Simulation summary

MnRu15ZnGe15 [R3]
functional: r2SCANh
magnetic moment per atom: 0.10 μB/atom

corundum-type Ti2O3 [R-3c]
functional: HSEsol
magnetic moment per atom: 0.00 μB/atom

NaCa₂Hf₅Al₆C₁₀ [P3̄m1]
functional: DFT (r2SCAN)
magnetic moment per atom: 0.00 μB/atom

Ti3B4F2 [P-3m1]
functional: DFT (r2SCAN)
magnetic moment per atom: 0.00 μB/atom

LiBiSe₂ [C2/c]
functional: r2SCAN+rVV10
magnetic moment per atom: 0.00 μB/atom

pyrite-type cadmium peroxide
functional: HSEsol
magnetic moment per atom: 0.00 μB/atom

Fe4Sb2O9 [Pbam]
functional: r2SCANh
magnetic moment per atom: 0.00 μB/atom

Y3HfN4 [Cmmm]
functional: DFT (r2SCAN)
magnetic moment per atom: 0.00 μB/atom

Rb₄Sc₃O₆ [P3̄m1]
functional: r2SCAN+rVV10
magnetic moment per atom: 0.00 μB/atom

HgBeO2 [I-42d]
functional: r2SCAN+rVV10
magnetic moment per atom: 0.00 μB/atom

AcI₃ (actinium(III) iodide) [P6₃/m]
functional: DFT (r2SCAN)
magnetic moment per atom: 0.00 μB/atom

Ba₂SrIrO₆ [C2/m]
functional: DFT (r2SCAN)
magnetic moment per atom: 0.00 μB/atom

CaSiF₆ (calcium fluosilicate) [R3̄]
functional: DFT (r2SCAN)
magnetic moment per atom: 0.00 μB/atom

Pb₂Sn₇Te₁₀ [P4/mmm]
functional: r2SCAN+rVV10
magnetic moment per atom: 0.00 μB/atom

La₃Bi₅O₈I₄Br₄ [Cmm2]
functional: r2SCAN+rVV10
magnetic moment per atom: 0.00 μB/atom

In5As3P2 [C2]
functional: DFT (r2SCAN)
magnetic moment per atom: 0.00 μB/atom

Si₅C₅H₂ [Cmc2₁]
functional: r2SCAN+rVV10
magnetic moment per atom: 0.00 μB/atom

Zr₅AgIn₃ [P6₃/mcm]
functional: DFT (r2SCAN)
magnetic moment per atom: 0.00 μB/atom

CaRhO₃ [I4/m]
functional: DFT (r2SCAN)
remark: the magnetic order is undecided
magnetic moment per atom: 0.19 μB/atom

MnFe₃N₅ [P3m1]
functional: DFT (r2SCAN)
remark: the magnetic order is undecided
magnetic moment per atom: 0.33 μB/atom

Na₂PtAs₂ [Cmcm]
functional: r2SCAN+rVV10
magnetic moment per atom: 0.00 μB/atom

LaCuAl3 [C2/m]
functional: DFT (r2SCAN)
magnetic moment per atom: 0.00 μB/atom

Zr₂VSi₂ [P4/mbm]
functional: DFT (r2SCAN)
magnetic moment per atom: 0.00 μB/atom

NaCu₃Hf₂O₆ [C2/m]
functional: hybrid DFT (HSE06)
magnetic moment per atom: 0.00 μB/atom

La₂HfTe₅ [Pnma]
functional: r2SCAN+rVV10
magnetic moment per atom: 0.00 μB/atom

BaLa3Ga4 [Pmmm]
functional: r2SCAN+rVV10
magnetic moment per atom: 0.06 μB/atom

Mg₃Pt₃Au₂B [Pmc2₁]
functional: DFT (r2SCAN)
magnetic moment per atom: 0.00 μB/atom

Cs₂ZnO₂ [I4/mmm]
functional: DFT (r2SCAN)
magnetic moment per atom: 0.00 μB/atom

Ca₂AuC₆ [P3̄m1]
functional: DFT (r2SCAN)
magnetic moment per atom: 0.00 μB/atom

In₂Hf₇N₈ [P3̄m1]
functional: DFT (r2SCAN)
magnetic moment per atom: 0.00 μB/atom

SrCu₇O₁₂ [Im3̄]
functional: DFT (r2SCAN)
magnetic moment per atom: 0.00 μB/atom

Sc₅Sb₃O₁₂ [I4̄3m]
functional: DFT (r2SCAN)
magnetic moment per atom: 0.00 μB/atom